Computed values

We ran GGA-PBEsol on K-doped m-HfO$_{2}$ (P21/c), 6.25 cat% K, with 4.69% compensating O vacancies (fully relaxed, single Hf$_{30}$K$_{2}$O$_{61}$ SQS) (remark: not checked against measurements; the polar phase is strongly distorted) and found that its energy relative to the polar orthorhombic Pca2_1 phase is -48.6 meV per formula unit.
We ran r2SCAN meta-GGA on antipolar orthorhombic (Pbca) Hf0.5Zr0.5O2 with Y on 12.5% of the cation sites and Mo on 6.25% of the cation sites (stress-free, one quasi-random Hf13Zr13Y4Mo2O64 cell) (remark: not checked against measurements) and found that its energy relative to the polar orthorhombic Pca2_1 phase is 1.6 meV per formula unit.
We ran r2SCAN+rVV10 on Tb-doped m-HfO$_{2}$ (P21/c), 18.8 cat% Tb, with 4.69% compensating O vacancies (fully relaxed, single Hf$_{26}$Tb$_{6}$O$_{61}$ SQS) (remark: not checked against measurements; the polar phase is strongly distorted) and found that its energy relative to the polar orthorhombic Pca2_1 phase is 31.7 meV per formula unit.
When antipolar orthorhombic (Pbca) ZrO2 with Ca on 3.12% of the cation sites and Nb on 6.25% of the cation sites (stress-free, one quasi-random Zr29Nb2CaO64 cell) is calculated with DFT-LDA (remark: not checked against measurements), the energy relative to the polar orthorhombic Pca2_1 phase is -13.7 meV per formula unit.
We ran DFT-LDA on m-Hf$_{0.5}$Zr$_{0.5}$O$_{2}$ (P21/c) with 6.25% S on the anion sublattice (fully relaxed, single Hf$_{16}$Zr$_{16}$O$_{60}$S$_{4}$ SQS) (remark: not checked against measurements) and found that its energy relative to the polar orthorhombic Pca2_1 phase is -60.7 meV per formula unit.
We ran GGA-PBEsol on (Y, Gd)-codoped HfO$_{2}$ in the antipolar Pbca structure (6.25% and 6.25% cation substitution, respectively, with compensating vacancies at 3.12% of O sites) (fully relaxed, single Hf$_{28}$Y$_{2}$Gd$_{2}$O$_{62}$ SQS) (remark: not checked against measurements) and found that its energy relative to the polar orthorhombic Pca2_1 phase is -2.5 meV per formula unit.
We ran r2SCAN+rVV10 on antipolar orthorhombic Pbca HfO$_{2}$ with cation fractions of 3.12% strontium and 3.12% tungsten (fully relaxed, single Hf$_{30}$SrWO$_{64}$ SQS) (remark: not checked against measurements) and found that its energy relative to the polar orthorhombic Pca2_1 phase is -21.4 meV per formula unit.
When P42/nmc-phase Hf$_{0.5}$Zr$_{0.5}$O$_{2}$ whose cation sites are 3.12% La and whose anion sites are 1.56% H (fully relaxed, single Zr$_{16}$Hf$_{15}$LaO$_{63}$H SQS) is calculated with DFT-LDA (remark: the same calculation in r2SCAN+rVV10 missed its lab check), the energy relative to the polar orthorhombic Pca2_1 phase is 41.1 meV per formula unit.
When monoclinic Hf$_{0.5}$Zr$_{0.5}$O$_{2}$, space group P21/c, with Al on 12.5% and Mo on 6.25% of cation sites (fully relaxed, single Hf$_{13}$Zr$_{13}$Al$_{4}$Mo$_{2}$O$_{64}$ SQS) is calculated with DFT-LDA (remark: not checked against measurements), the energy relative to the polar orthorhombic Pca2_1 phase is -56.9 meV per formula unit.
When tetragonal (P42/nmc) HfO$_{2}$ co-doped with 6.25 at.% Sr and 6.25 at.% Mo (cation basis) (fully relaxed, single Hf$_{28}$Sr$_{2}$Mo$_{2}$O$_{64}$ SQS) is calculated with r2SCAN+rVV10 (remark: this method missed its lab check; the tetragonal cell is distorted, and is tetragonal only on average), the energy relative to the polar orthorhombic Pca2_1 phase is -7.0 meV per formula unit.
When the nonpolar orthorhombic Pbcn polymorph of Hf$_{0.5}$Zr$_{0.5}$O$_{2}$ in which La occupies 6.25% of the metal positions and H occupies 3.12% of the anion positions (fully relaxed, single Hf$_{15}$Zr$_{15}$La$_{2}$O$_{62}$H$_{2}$ SQS) is calculated with HSE06 on r2SCAN+rVV10 geometries (remark: not checked against measurements), the energy relative to the polar orthorhombic Pca2_1 phase is 32.4 meV per formula unit.
We ran r2SCAN meta-GGA on P42/nmc-phase ZrO$_{2}$ whose cation sites are 6.25% La and whose anion sites are 3.12% F (fully relaxed, single Zr$_{30}$La$_{2}$O$_{62}$F$_{2}$ SQS) (remark: the same calculation in r2SCAN+rVV10 missed its lab check) and found that its energy relative to the polar orthorhombic Pca2_1 phase is 21.4 meV per formula unit.
We ran GGA-PBEsol on tetragonal (P42/nmc) ZrO$_{2}$ co-doped with 6.25 at.% Si and 6.25 at.% Ce (cation basis) (fully relaxed, single Zr$_{28}$Si$_{2}$Ce$_{2}$O$_{64}$ SQS) (remark: the same calculation in r2SCAN+rVV10 missed its lab check) and found that its energy relative to the polar orthorhombic Pca2_1 phase is -90.9 meV per formula unit.
We ran GGA-PBEsol on tetragonal (P42/nmc) HfO$_{2}$ co-doped with 3.12 at.% Ba and 6.25 at.% Nb (cation basis) (fully relaxed, single Hf$_{29}$Nb$_{2}$BaO$_{64}$ SQS) (remark: the same calculation in r2SCAN+rVV10 missed its lab check; the tetragonal cell is distorted, and is tetragonal only on average) and found that its energy relative to the polar orthorhombic Pca2_1 phase is 39.3 meV per formula unit.
We ran r2SCAN meta-GGA on Mg/Mo co-doped orthorhombic Pbcn HfO$_{2}$ with 3.12% Mg and 3.12% Mo on the cation sites (fully relaxed, single Hf$_{30}$MgMoO$_{64}$ SQS) (remark: not checked against measurements) and found that its energy relative to the polar orthorhombic Pca2_1 phase is 5.2 meV per formula unit.
When antipolar orthorhombic Pbca ZrO$_{2}$ with cation fractions of 6.25% calcium and 12.5% niobium (fully relaxed, single Zr$_{26}$Nb$_{4}$Ca$_{2}$O$_{64}$ SQS) is calculated with DFT-LDA (remark: not checked against measurements), the energy relative to the polar orthorhombic Pca2_1 phase is -10.3 meV per formula unit.
When monoclinic ZrO$_{2}$ of space group P21/c doped with Y at a 6.25% cation-site fraction and Cl at a 3.12% anion-site fraction (fully relaxed, single Zr$_{30}$Y$_{2}$O$_{62}$Cl$_{2}$ SQS) is calculated with r2SCAN+rVV10 (remark: not checked against measurements), the energy relative to the polar orthorhombic Pca2_1 phase is -42.1 meV per formula unit.
When monoclinic HfO$_{2}$ of space group P21/c doped with Sc at a 6.25% cation-site fraction and H at a 3.12% anion-site fraction (fully relaxed, single Hf$_{30}$Sc$_{2}$O$_{62}$H$_{2}$ SQS) is calculated with DFT-LDA (remark: not checked against measurements), the energy relative to the polar orthorhombic Pca2_1 phase is -54.2 meV per formula unit.
We ran GGA-PBEsol on monoclinic (P21/c) Hf0.5Zr0.5O2 with Se on 6.25% of the anion sites (stress-free, one quasi-random Hf16Zr16O60Se4 cell) (remark: not checked against measurements) and found that its energy relative to the polar orthorhombic Pca2_1 phase is -86.1 meV per formula unit.
When monoclinic HfO$_{2}$, space group P21/c, with Mg on 6.25% and Ta on 12.5% of cation sites (fully relaxed, single Hf$_{26}$Ta$_{4}$Mg$_{2}$O$_{64}$ SQS) is calculated with r2SCAN+rVV10 (remark: not checked against measurements), the energy relative to the polar orthorhombic Pca2_1 phase is -57.2 meV per formula unit.
When Y-doped m-Hf$_{0.25}$Zr$_{0.75}$O$_{2}$ (P21/c), 6.25 cat% Y, with 1.56% compensating O vacancies (fully relaxed, single Zr$_{23}$Hf$_{7}$Y$_{2}$O$_{63}$ SQS) is calculated with GGA-PBEsol (remark: not checked against measurements), the energy relative to the polar orthorhombic Pca2_1 phase is -45.9 meV per formula unit.
When monoclinic (P21/c) HfO2 with Sr on 3.12% of the cation sites, compensating vacancies on 1.56% of the O sites and uncompensated vacancies on 1.56% of the O sites (stress-free, one quasi-random Hf31SrO62 cell) is calculated with r2SCAN meta-GGA (remark: not checked against measurements), the energy relative to the polar orthorhombic Pca2_1 phase is -43.9 meV per formula unit.
We ran DFT-LDA on monoclinic ZrO$_{2}$, space group P21/c, with Ba on 6.25% and Nb on 12.5% of cation sites (fully relaxed, single Zr$_{26}$Nb$_{4}$Ba$_{2}$O$_{64}$ SQS) (remark: not checked against measurements) and found that its energy relative to the polar orthorhombic Pca2_1 phase is -43.5 meV per formula unit.
We ran r2SCAN meta-GGA on tetragonal (P42/nmc) Hf0.25Zr0.75O2 with Ba on 6.25% of the cation sites and compensating vacancies on 3.12% of the O sites (stress-free, one quasi-random Zr23Hf7Ba2O62 cell) (remark: the same calculation in r2SCAN+rVV10 missed its lab check; the tetragonal cell is distorted, and is tetragonal only on average) and found that its energy relative to the polar orthorhombic Pca2_1 phase is 4.6 meV per formula unit.
We ran r2SCAN+rVV10 on tetragonal (P42/nmc) HfO2 with Mg on 6.25% of the cation sites and Mo on 6.25% of the cation sites (stress-free, one quasi-random Hf28Mg2Mo2O64 cell) (remark: this method missed its lab check; the tetragonal cell is distorted, and is tetragonal only on average) and found that its energy relative to the polar orthorhombic Pca2_1 phase is 27.7 meV per formula unit.